{"formula": "Y4Cu6MnS10", "sg": "P-1", "xc": "r2SCAN meta-GGA", "magnetic moment per atom [μB/atom]": 0.00}
{"formula": "TlSeO₂F", "sg": "P2₁/m", "xc": "r2SCAN+rVV10", "formation energy [eV/atom]": -1.21}
{"formula": "Fe-Ni-Rh compound Fe₄NiRh", "sg": "C2/m", "xc": "r2SCAN meta-GGA", "V_zz(Ni) [×10²¹ V/m²]": 3.49, "η of the EFG at Ni": 0.13, "magnitude of C_Q(Ni) [MHz]": 13.7, "highest Ni NQR frequency [MHz]": 6.85, "V_zz(Rh) [×10²¹ V/m²]": 1.22, "η of the EFG at Rh": 0.61}
{"formula": "HfH2S", "sg": "R3m", "xc": "r2SCAN meta-GGA", "shear modulus G [GPa]": 86.0, "elastic modulus [GPa]": 211, "Poisson ratio": 0.23, "mass per unit volume [g/cm³]": 8.06, "modulus of hydrostatic compression [GPa]": 128, "universal anisotropy index (5G_V/G_R + K_V/K_R − 6)": 0.37}
{"formula": "Ba₂RhAuAs₂ (barium rhodium gold arsenide)", "sg": "P6̄m2", "xc": "r2SCAN+rVV10", "magnitude of the spin contribution to the rhodium magnetic moment in the presence of SOC [Bohr magnetons]": 0.34}
{"formula": "Mg-V-Pt compound MgVPt₆", "sg": "P4/mmm", "xc": "r2SCAN meta-GGA", "density of electronic states at ε_F [per eV per atom]": 0.80}
{"formula": "C7H17NO7S", "sg": "P-1", "xc": "r2SCAN+rVV10", "average C Bader charge [e]": 0.36, "average H Bader charge [e]": 0.25, "average O Bader charge [e]": -1.29, "average N Bader charge [e]": -1.12, "average S Bader charge [e]": 3.33}
{"formula": "Mg₃Pt₄B₃ (magnesium platinum boride)", "sg": "I4̄3d", "xc": "r2SCAN meta-GGA", "formation energy [eV/atom]": -0.57}